## trigonal LiIO3 (lithium iodate) [P3, No. 143], neutral F interstitial (F_i), supercell of 30 atoms
LDA results
remark: doubtful: the moment doesn't fit the electron count, so bands are partly filled on this k-mesh
calculated max. energy gap near E_F: 3.050 eV
calculated gap between the highest occupied and lowest unoccupied levels: 0.000 eV
experimental value: undoped LiIO3 (P63): band gap 4.37 eV (298 K)

## HfMoS3Te [P3m1], neutral Te vacancy, 24-atom cell, from the pure elements
rev-vdW-DF2 results
formation enthalpy: 2.6 eV

## Bi2Se2Te, neutral Te vacancy (V_Te) in a sheet, supercell of 35 atoms
rSCAN results
calculated max. energy gap near E_F: 0.695 eV
calculated gap between the highest occupied and lowest unoccupied levels: 0.481 eV

## Pd2GeSi [Pmn21], (100) surface, 6.9 Å film
PBE results
remark: doubtful: it includes the strain energy of another functional's geometry
E_surf: 1.3 J/m^2